Simulation summary

HSE06 run on cubic Fr2BaSrF6 (space group Fm-3m, No. 225), +2% equibiaxial strain in (111) (remark: doubtful: two programs disagree under PBEsol) finished: shortest distance from Fr to its first shell of neighbours = 3.446 Å